Computed values

HSE06 run on NbTaO4 (space group I4_1/a) finished: static dielectric constant = 23.8
r2SCAN run on strontium orthogermanate (space group P2_1/c) finished: static dielectric constant = 12.2